Q: What does ωB97M-V/SMD//B3LYP-D4 with no outer waters give for the aqueous [Ge(H3SiO4)2(OH)2] complex (tetrahedral, singlet, ligand bound by 2 O, protonated at O ×6; ligand, in any protonation state: silicate)?
A: The lowest Wiberg bond order from Ge to the ligand's O is 0.71, the highest Wiberg bond order from Ge to the ligand's O is 0.72, the minimum Ge–OH Wiberg bond order is 0.79 and the largest Ge–hydroxide Wiberg bond order is 0.82.

Task: estimate the ωB97M-V/SMD//B3LYP-D4 with no outer waters result for [Ge(HO2)3(OH)3]2- in aqueous media (octahedral, singlet, ligand bound by 3 O, protonated at O ×3; ligand, in any protonation state: peroxide).
Answer: lowest Wiberg bond order from Ge to the ligand's O 0.47, highest Wiberg bond order from Ge to the ligand's O 0.53, minimum Ge–OH Wiberg bond order 0.56 and largest Ge–hydroxide Wiberg bond order 0.60